{"formula": "MnSbS3", "sg": "R-3", "case": "-1.6% biaxial strain in the (0001) plane", "xc": "rVV10", "hole mass (harmonic mean over directions) [m_e]": 1.425, "largest spin moment on one atom [μB]": 2.458, "energy relative to the unstrained cell [meV/atom]": 4.813, "mean in-plane stress, positive in tension [GPa]": -2.335}
{"formula": "Hf3SiO8", "sg": "#10", "case": "under 3 GPa", "xc": "PBEsol", "hole mass (harmonic mean over directions) [m_e]": 1.862}
{"formula": "Na2SiO3", "sg": "Cmc21", "case": "+1% biaxial strain in the (010) plane", "xc": "PBEsol", "remark": "doubtful", "hole mass (harmonic mean over directions) [m_e]": 3.212}
{"formula": "Ga2AlAs3", "sg": "#44", "case": "+2% equibiaxial strain in (001)", "xc": "revPBE", "hole mass (harmonic mean over directions) [m_e]": 0.123}